{"formula": "ScCu4Hg", "sg": "F-43m", "xc": "r2SCAN, with independent particles", "film's extinction coefficient k at 365 nm": 2.65, "film's refractive index n at 365 nm": 2.09}
{"formula": "Sn3Te4", "sg": "R-3m", "xc": "hybrid DFT (HSE06)", "calculated band gap [eV]": 0.00}
{"formula": "Al4SiO8", "sg": "P-1", "case": "temperature: 600", "xc": "DFT (r2SCAN)", "lattice thermal conductivity in its best direction at 600 K by the Boltzmann equation in r2SCAN [W/(m K)]": 10.83, "mean lattice thermal conductivity with one isotope of each element at 600 K by the Boltzmann equation in r2SCAN [W/(m K)]": 7.73, "share of the heat-carrying phonons' scattering that is by four-phonon collisions at 600 K by the Boltzmann equation in r2SCAN [%]": 9.0, "free path beyond which half of the heat is carried at 600 K by the Boltzmann equation in r2SCAN [nm]": 15.1, "lattice thermal conductivity along a at 600 K by the Boltzmann equation in r2SCAN [W/(m K)]": 5.82, "lattice thermal conductivity along b at 600 K by the Boltzmann equation in r2SCAN [W/(m K)]": 10.83}
{"formula": "Cs2MnTe2", "sg": "Ibam", "xc": "DFT (r2SCAN)", "net magnetic moment [μB per atom]": 0.00}